First-principles data

We ran r2SCAN+rVV10 on rev-vdW-DF2 geometries on an ordered monolayer of the sulfonic acid C12H26O3S (R-SO3H → RSO3* + H*, R = dodecyl, H* on a surface anion) on adsorbate-free AlN(10-10) (packing density 3.24 molecules/nm², 1 per supercell) (remark: this kind of calculation missed its lab check; such changes were mostly too negative) and found that its ΔΦ (vacuum level shift, no band bending) is -0.65 eV.